At the r2SCAN+rVV10 level, triclinic cesium copper tin chloride CsCu2SnCl8 (P-1) shows a distance to the next valence band of its spin of 0.45 eV. According to r2SCAN with spin–orbit coupling, Ag2ZnF8 (P4/mcc) has a valence spin splitting of 0.00 meV, a valence spin splitting coefficient α of 0.00 eV Å, a conduction spin splitting of 0.00 meV and a conduction spin splitting coefficient α of 0.00 eV Å.